GaN, nearest-neighbor Li_Ga–Li_i pair, charge -1, atom: Li with 4 N at 1.85 to 2.23 Å and 1 Li at 1.92 Å, part of the defect by PBEsol ΔSCF on r²SCAN geometries (remark: such values missed their lab check, which had only other elements) => Li 1s XPS chemical shift vs. Li on the Ga site (q = -2) 1.07 eV
Ge, nearest-neighbor Si_Ge–Li_i pair, at the measured lattice, charge +1, atom: Li with 9 Ge at 2.53 to 2.85 Å and 1 Si at 2.86 Å, part of the defect by PBEsol ΔSCF on r²SCAN geometries (remark: such values missed their lab check, which had only other elements; one k-point can split like atoms by about 0.3 eV) => Li 1s XPS chemical shift vs. interstitial Li (q = +1) -0.02 eV
zinc-blende GaAs in F-43m, C on As's site next to interstitial Li, charge 0, atom: Li with 1 C at 2.21 Å, 3 As at 2.49 Å and 6 Ga at 2.62 to 2.95 Å, part of the defect by r²SCAN ΔSCF (remark: such values missed their lab check, which had only other elements; one k-point can split like atoms by about 0.3 eV) => Li 1s XPS chemical shift vs. Li on the Ga site (q = -2) 2.58 eV, initial-state term of ΔEB(Li 1s) (reference: Li on the Ga site, defect charge -2) 2.46 eV, core-hole screening contribution to the Li 1s binding-energy shift with respect to substitutional Li_Ga with charge -2 0.12 eV